hexagonal La3BeScS7(11-20) surface in P63 by DFT (r2SCAN) → surface formation energy 0.76 J/m^2
tetragonal CuCd2InS4 in I-4 by r²SCAN+rVV10 → K_0 70 GPa
monoclinic LuWO4 in P2/c by hybrid DFT (HSE06) → volume per atom 11.8 A^3/atom
triclinic TlBi4Cu3W8O32 in P-1 by hybrid DFT (HSE06) → volume per atom 13.9 A^3/atom